Pt7Ti (100) (space group No. 139), 9.7 Å thick | r2SCAN+SOC | electronic density of states near the Fermi level (within about 0.2 eV) 0.838 states/eV per atom
MgSc2Mn (space group P4/mmm) | LDA | electronic density of states near the Fermi level (within about 0.2 eV) 1.053 states/eV per atom | Fermi-surface average of vF 2.313 10⁵ m/s | spin polarization near the Fermi level -44.22 % | largest local magnetic moment (spin contribution) 0.872 μB
HfS4Sb (space group No. 12), two-dimensional (2D) nanosheet, number of layers: 2 | LDA | electronic density of states near the Fermi level (within about 0.2 eV) 0.311 states/eV per atom
Ni2PPd (010) (space group No. 63), 8.3 Å thick | MVS | electronic density of states near the Fermi level (within about 0.2 eV) 0.594 states/eV per atom